crystal & symmetry & system & functional & remark & result \\
\hline
F/NH-terminated amorphous Si$_{3}$N$_{4}$ (4.3 F nm⁻², 4.3 NH nm⁻²) & - & reaction SiMe3(NMe2) → SiMe3* + NMe2* (opening one of the surface's Si-N bonds; SiMe3(NMe2) = (dimethylamino)trimethylsilane), surface cell area 1.16 nm² & r2SCAN+rVV10 & its edge-sharing tetrahedra may be unusually reactive; one patch of a glass that a learned potential made; the slab has a lower form & length of the new Si-N bond in the product (shorter of two) 1.71 Å; length of the new Si-N bond in the product (longer of two) 1.75 Å \\
surface step CHC* + O* → C2* + OH* on the (0001) face of cobalt & - & - & RPBE//rev-vdW-DF2 & not checked against measurements & reaction energy relative to isolated adsorbed species, without coadsorbate interactions 0.77 eV \\
molybdenum hemicarbide & Pbcn & migration of the Ni interstitial, axes a < c < b & HSE06 on r2SCAN geometries & not checked against measurements; a hybrid on so coarse a k-mesh is unreliable in a metal & migration barrier within the (010) plane 1.45 eV \\
inward hopping of B at the Si termination of C54-TiSi$_{2}$(111) & - & axes a < b < c, 1.5 B atoms/nm², from its most stable site up to 2.15 Å deep to that 2.15 to 4.3 Å deep & BEEF-vdW on rescaled rev-vdW-DF2 geometries & not checked against measurements; the clean surface is partly reconstructed & overall classical barrier height (ZPE excluded) 1.46 eV \\
gas-phase dissociative electron attachment e⁻ + ZnCl(dmae) → Zn(dmae)⁻ (rearranged) + Cl & - & dmae: 2-dimethylaminoethoxo & ωB97M-V//ωB97X-D3(BJ) & not checked against measurements & minimum energy thermochemically required for the reaction at 0 K 3.47 eV \\
AlH(CH$_{2}$CHCH$_{2}$)* on Al/Ir-terminated IrAl(110) & - & - & rev-vdW-DF2 & - & total net Bader charge summed over the adsorbate atoms 0.76 e; ΔΦ$_{ads}$ at an area of 1.02 nm² per adsorbate -0.97 eV; maximum harmonic vibrational wavenumber of the adsorbate 3067 1/cm \\
gallium mononitride & - & Ag$_{\mathrm{Ga}}$ defect, ground-state configuration in each charge state & HSE06 hybrid DFT & not checked against measurements & lowest principal elastic dipole moment at charge -1 and E$_{F}$ = E$_{v}$ (positive sign: defect expands the lattice) 7.8 eV; P$_{2}$ (principal elastic dipole components ordered P$_{1}$ ≤ P$_{2}$ ≤ P$_{3}$, positive = expansive), q = -1, E$_{F}$ = E$_{VBM}$ 11.0 eV; highest principal component of the elastic dipole tensor, P$_{max}$ (charge state -1, Fermi level at the valence band maximum, positive for expansion of the host) 11.0 eV \\
InGaZnO$_{4}$ with an amorphous structure & - & O atom (bonded to 2 In and 1 Zn at 1.91 to 2.10 Å), no defects, quench #6 & r2SCAN with semicore states & such values missed their lab check; a learned potential made the glass & ¹⁷O quadrupole coupling C_Q (eQV_zz/h) 5.43 MHz \\
magnesium monoxide & - & Ti$_{\mathrm{Mg}}$ defect, ground-state configuration in each charge state & DD-r2SCAN & not checked against measurements & principal value of the isotropic elastic dipole tensor, P, for q = +2 and E$_{F}$ = E$_{VBM}$ (positive = expansive) 3.2 eV \\
non-crystalline In–Ga–Zn oxide with [In]:[Ga]:[Zn] = 2:1:1 & - & In atom (neighbours O at 2.13, 2.13, 2.17, 2.17 and 2.21 Å; nearest metal Ga at 3.00 Å; 2.38 Å from the defect) at an O vacancy (charge +1; the missing O was bonded to 2 In and 2 Zn; nearest metals Zn at 1.9 Å, Zn at 2.0 Å, In at 2.4 Å, In at 2.5 Å and Ga at 3.3 Å) & HSE06 on r2SCAN geometries & not checked against measurements; a learned potential made the glass; it may ionize in a larger cell; this method's Ga and In couplings were 30 to 70% too small in two measured radicals; the isotropic part lacks core polarization; this form is never the stable one in HSE06 & ¹¹⁵In isotropic hyperfine coupling constant 519 MHz; weakest principal hyperfine coupling to the indium-115 nucleus 502 MHz; second-strongest principal hyperfine coupling to the indium-115 nucleus 504 MHz; largest-magnitude eigenvalue of the In-115 hyperfine matrix 551 MHz \\
isolated Ta adatom at the A step of stepped Ru(0001) (square microfacet) & - & - & transition-state theory on PBEsol & the same calculation in r2SCAN+rVV10 missed its lab check on barriers & interlayer mass-transport rate per path, hopping mechanism, downward, at 25 °C 1e-08 s⁻¹; interlayer mass-transport rate per path, hopping mechanism, downward, at 100 °C 0.00012 s⁻¹; interlayer mass-transport rate per path, hopping mechanism, downward, at 250 °C 5.6 s⁻¹; interlayer mass-transport rate per path, hopping mechanism, downward, at 400 °C 2100 s⁻¹ \\
amorphous In-Ga-Zn oxide (In:Ga:Zn = 5:1:3) & - & O atom (bonded to 2 In and 2 Zn; 3.25 Å from the defect) at an O vacancy (charge 0; the missing O was bonded to 3 In and 1 Zn; nearest metals Zn at 1.6 Å, In at 2.0 Å, In at 2.2 Å, In at 2.4 Å and In at 3.6 Å) & HSE06 on r2SCAN geometries & such values missed their lab check; a learned potential made the glass; it may ionize in a larger cell & ¹⁷O quadrupole coupling C_Q (eQV_zz/h) 2.83 MHz \\
subsurface O_i in TaSi$_{2}$(10$\bar{1}$2) (Si termination) & - & 1.0 O/nm², most stable site at depth ≤ 2.15 Å & r2SCAN+rVV10 on rescaled rev-vdW-DF2 geometries & the same calculation in rev-vdW-DF2 missed its lab check on pure metals & O absorption energy relative to H$_{2}$O(g) − H$_{2}$(g) (negative if exothermic) 0.98 eV; energy referenced to oxygen adsorbed on the surface 2.57 eV \\
a-HfO$_{2}$ with an OH site density of 6.7 sites/nm² & - & reaction O-H* + HfCl4 → O-HfCl3* + HCl at a full inhibitor layer of aniline (bound by aniline + OH* → C6H6N* + H2O; 4.2 per nm²), 1.19 nm² slab cell, gas phase at 10 Pa & transition-state theory on r2SCAN+rVV10 & not checked against measurements; one patch of a glass that a learned potential made; with estimated vibrations & log10 of net reaction events per site per second at 150 °C, disregarding competing reactions -7.8; log10 of net reaction events per site per second at 250 °C, disregarding competing reactions -6.7; log10 of net reaction events per site per second at 350 °C, disregarding competing reactions -6.0 \\
O-deficient orthorhombic Pca2_1 ZrO$_{2}$ with uncompensated vacancies on 3.12% of the O sites & - & epitaxial (111) film, -2% in-plane biaxial strain, Zr$_{32}$O$_{62}$ supercell, single domain, 1 = long axis, 3 = direction of P with fluorite as reference & r2SCAN+rVV10 & - & e33 (clamped-ion) 0.66 C/m2; piezoelectric tensor component e33, internal-displacement contribution -3.36 C/m2; clamped-ion elastic constant C33 419 GPa \\
amorphous In2O3 & - & O atom (neighbours In at 2.04 Å (which has 5 O), In at 2.14 Å (5 O), In at 2.18 Å (5 O), In at 2.19 Å (6 O); 3.24 Å from the defect) at an O vacancy holding one H (charge +1; as H on metal; the missing O was bonded to 3 In; nearest metals In at 2.0 Å, In at 2.2 Å, In at 2.5 Å, In at 3.2 Å and In at 3.7 Å) & HSE06 ΔSCF on r2SCAN geometries & not checked against measurements; a learned potential made the glass; without the cell's charged background, about 0.2 eV higher per unit of positive charge & O 1s core-level shift (CLS) from the mean O binding energy in the pristine film 0.45 eV \\
tetragonal (P42/nmc) ZrO2 with N on 3.12% of the anion sites and compensating vacancies on 1.56% of the O sites & - & clamped to the polar phase's (111) plane at 0% biaxial strain, in its own lowest orientation, Zr32O61N2 cell & r2SCAN+rVV10 & this method missed its lab check & mean static dielectric constant at fixed strain 43.5; static permittivity normal to the film at fixed strain, with its fourfold axis at about 55° to the film's normal 43.1; lowest principal static dielectric constant at constant strain 19.8; median principal value of the static relative permittivity tensor, constant strain 54.7; maximum principal value of the clamped static dielectric tensor (constant strain) 56.1 \\
amorphous In-Zn mixed oxide with a molar In-to-Zn ratio of 1:2 & - & O atom (bonded to 2 In and 2 Zn; 3.66 Å from the defect) at an O vacancy holding one H (charge +1; as H on metal; the missing O was bonded to 1 In and 3 Zn; nearest metals Zn at 1.6 Å, Zn at 2.3 Å, In at 2.3 Å, Zn at 2.9 Å and Zn at 3.6 Å) & r2SCAN meta-GGA & such values missed their lab check; a learned potential made the glass; includes a lasting rearrangement of the glass & ¹⁷O quadrupole coupling C_Q (eQV_zz/h) -2.72 MHz; η$_{Q}$ 0.50 \\
gas-phase dissociative ionization e⁻ + TeH(tBu) → Te(tBu) + H⁺ + 2 e⁻ & - & - & B2GP-PLYP-D3(BJ)//ωB97X-D3(BJ) & not checked against measurements & minimum energy thermochemically required for the reaction at 0 K 16.22 eV \\
(110)-oriented silicon terminated with one hydrogen per topmost surface atom & - & reaction Si-H* + SiMe3(NMe2) → Si-NMe2* + SiHMe3 (SiMe3(NMe2) = (dimethylamino)trimethylsilane), 1.25 nm² slab cell, gas phase at 10 Pa & transition-state theory on ωB97M-V//r2SCAN+rVV10 & r2SCAN+rVV10 missed its lab check on sticking probabilities; with estimated vibrations & base-10 logarithm of the unimolecular rate constant from the adsorbed state in s⁻¹ at 250 °C -13.7 \\
Cu(hfac)2 adsorbed on Al-terminated θ-CuAl2(001) precovered with 2.7 C2H5 per nm² & - & 1.83 nm² cell, hfac: hexafluoroacetylacetonate & rev-vdW-DF2 & this method missed its lab check on clean surfaces; the surface itself rearranges; it may split as it lands & adsorption energy E$_{ads}$ (negative = bound) -5.74 eV \\
non-crystalline In–Ga–Zn oxide with [In]:[Ga]:[Zn] = 1:1:2 & - & Ga atom (neighbours O at 1.83, 1.85, 1.85 and 1.90 Å; nearest metal Ga at 3.02 Å), no defects, quench #5 & HSE06 ΔSCF on r2SCAN geometries & not checked against measurements; a learned potential made the glass & Ga 2p core-level shift (CLS) from the mean Ga binding energy in the pristine film 0.20 eV \\
CH$_{4}$ on the (211) surface of iridium & - & - & r2SCAN+rVV10//rev-vdW-DF2 & the same calculation in rev-vdW-DF2 missed its lab check & adsorption energy E$_{ads}$ (negative = bound) -0.36 eV \\
gas-phase reaction CHCOH → CHCO + H & - & - & r2SCAN+rVV10//PBE0-D3(BJ) & - & ΔH_298K of reaction 257.9 kJ/mol \\
tungsten monocarbide & P$\bar{6}$m2 & Mn dissolved, rich conditions defined by equilibrium with the elemental solids or by vacancy formation energies falling to zero, other intermetallic or compound phases disregarded & r2SCAN meta-GGA & not checked against measurements & Q$_{int}$ (equilibrium, W-rich, from the most stable site) 8.43 eV; Q$_{int}$ (equilibrium, C-rich, from the most stable site) 8.89 eV \\
H interstitial near the amorphous HfO$_{2}$/amorphous In$_{3}$GaZn$_{2}$O$_{8}$ interface & - & 0.1 Å inside a-HfO$_{2}$ from interface 2, coordinated by 1 O (q = +1) or by 1 Hf and 1 In (q = -1) & HISS & one site in one model; shallow levels aren't counted & thermodynamically stable charge state for all Fermi levels in the gap of amorphous In$_{3}$GaZn$_{2}$O$_{8}$ 1 e \\
Si2H6 adsorbed on bare Ge(100), with buckled dimers (p(2×2)) & - & coverage 0.78 per nm², intact & r2SCAN+rVV10 & this method missed its lab check; at best metastable, as a reacted form is lower in r2SCAN+rVV10 & adsorption energy (negative if bound) -0.55 eV \\
methylated a-SiO$_{2}$ (SiOCH model) with 2.8 Si-CH$_{3}$ and 1.4 OH per nm² & - & reaction OH* + EtOH → OEt* + H2O (EtOH = ethanol), surface cell area 1.45 nm² & HSE06-D3(BJ)//r2SCAN+rVV10 & r2SCAN+rVV10 missed its lab check on barriers; one patch of a glass that a learned potential made; the slab may have a lower form & E$_{a}$ from the adsorbed state 1.33 eV; saddle-point energy relative to the isolated reactants 0.55 eV \\
Ruddlesden-Popper Sr3Ti2O7 & - & (001) film clamped to the lattice of SrVO3, space group Ccce, the ideal Ruddlesden-Popper cell's axes a ≤ b & GGA-PBEsol & not checked against measurements & lattice parameter a 3.811 Å; unit-cell dimension b 3.811 Å; lattice constant c 20.561 Å; V$_{cell}$/Z 149.27 Å^3; average bond angle at the anions bridging octahedra 172.1 deg \\
cobalt disilicide & Fm$\bar{3}$m & fluorite phase, compressive loading parallel to [100], uniaxial stress condition & r2SCAN meta-GGA & past the first instability in r2SCAN & transverse strain along [010] at 26% compressive strain 11.2 %; transverse strain along [010] at 28% compressive strain 12.7 %; transverse strain along [010] at 30% compressive strain 14.4 % \\
gas-phase reaction Ba(EtCp)2 → Ba(EtCp) + EtCp & - & - & PBE0-D3(BJ) & not checked against measurements & bond dissociation enthalpy, ΔH_298 358.4 kJ/mol; reaction entropy change at 298 K, 1 bar 202 J/(mol K) \\
non-crystalline In–Ga–Zn oxide with [In]:[Ga]:[Zn] = 1:3:2 & - & Ga atom (bonded to 4 O at 1.81 to 1.93 Å), no defects, quench #3 & HSE06 on r2SCAN geometries & such values missed their lab check; a learned potential made the glass & C_Q(⁷¹Ga) 21.4 MHz \\